DFT results

r²SCAN predicts that TaVSi<sub>2</sub> in P2/m has a mean distance from the Ta site to its 12 nearest neighbours of 2.795 Å.
LAK predicts that Ta<sub>2</sub>PtPd in Cmmm (+1.5% (001) biaxial strain, out-of-plane dimension fixed) (remark: doubtful) has an energy relative to the unstrained cell of 11.80 meV/atom.
r²SCAN gives Rb<sub>2</sub>PdCuCl<sub>6</sub> in Fm-3m an energy of formation of -1.36 eV/atom.
r²SCAN predicts that BaSrO<sub>4</sub> in Cmmm (under biaxial strain of -0.5% in the (100) plane) has a lattice constant a of 5.235 Å, a lattice constant b of 6.729 Å, a lattice constant c of 5.195 Å, a density of 5.243 g/cm³, a mean distance to the nearest neighbour of 1.863 Å and a shortest distance from Sr to its first shell of neighbours of 2.619 Å.
HSE06 gives Ti<sub>6</sub>Ga<sub>2</sub>C in Fm-3m a density of states within about 0.2 eV of the Fermi level of 0.641 states/eV per atom, a spin polarisation near the Fermi level of -11.60 % and a largest spin moment on one atom of 0.291 μB.
r²SCAN+D3(BJ)-ATM predicts that PdAlSn in F-43m has an energy of formation of -0.50 eV/atom.
PBEsol gives MgMoBr<sub>6</sub> in R-3 an energy of formation of -0.96 eV/atom.
PBEsol predicts that Ag<sub>2</sub>Ga<sub>2</sub>SSe<sub>3</sub> in C2 has a calculated band gap of 0.46 eV.
BEEF-vdW gives NbTiMo<sub>4</sub> in Cmmm a calculated band gap of 0.00 eV.
SevenNet-0 (machine-learned potential) predicts that SrCaAu2Zn2 in P-3m1 has an energy of formation of -0.62 eV/atom.
r²SCAN gives Na<sub>2</sub>AsPS<sub>4</sub> in P1 a lattice constant a of 5.602 Å, a lattice constant b of 5.764 Å, a lattice constant c of 6.825 Å, a density of 2.484 g/cm³, a mean distance to the nearest neighbour of 2.311 Å and a shortest distance from As to its first shell of neighbours of 2.176 Å.
r²SCAN+D3(BJ)-ATM gives CsLiZrF<sub>6</sub> in P312 a calculated smallest direct gap of 7.679 eV.